When TiHfO4 (P-4m2) is calculated with GGA-PBE, the wavenumber of the lowest-lying optical phonon at the Brillouin zone centre (negative if imaginary) is -133.6 cm^-1 and the relative permittivity εr (electronic contribution, averaged over directions) is 6.624. We ran SevenNet-0 (machine-learned potential) on PbSO3 (P21/m) and found that its wavenumber of the lowest-lying optical phonon at the Brillouin zone centre (negative if imaginary) is 11.29 cm^-1. When PbHgSe2 (R-3m) is calculated with GGA-PBE, the wavenumber of the lowest-lying optical phonon at the Brillouin zone centre (negative if imaginary) is 30.49 cm^-1. We ran GGA-PBEsol on WTiC (P3m1) (under 2.5 GPa) and found that its wavenumber of the lowest-lying optical phonon at the Brillouin zone centre (negative if imaginary) is 188.4 cm^-1.